Computed values

Ti(C6H6)2/(CH3)2NNH2 thermal ALD of TiN (Ti(C6H6)2 dosed first) on N/Ti-terminated TiN(100) (doses: 10 Pa for 2 s then 100 Pa for 10 s, with 5 s purges) was studied in a mean-field microkinetic model on rev-vdW-DF2 (worse than guessing on published processes) (remark: this model missed its lab check; the model lacks some of a nitride's states, so a lack of growth may be false; growth from the precursor alone may be false; the model has no sink for the precursor's carbon, so any that stays limits growth; no growth of TiN; that may be false, as this functional puts deposition too far uphill; the lack of growth may be false, as a ligand can't leave in the model), where its net N growth per cycle (200 °C) equals 0.00 atoms/nm² and its net Ti growth per cycle (200 °C) equals 0.00 atoms/nm².